Q: What does SCAN+rVV10 give for a Ti dopant on an Ag site in alpha-silver gallate [R-3m] (site fraction 1/7) (remark: doubtful: the moment doesn't fit the electron count, so bands are partly filled on this k-mesh)?
A: The net spin magnetization integrated over the cell is 2.534 μB and the maximum atom-resolved spin moment is 1.434 μB.

Task: estimate the PBEsol result for FrZnBi [P-6m2] (remark: without LO-TO splitting).
Answer: top zone-centre optical mode 160 cm⁻¹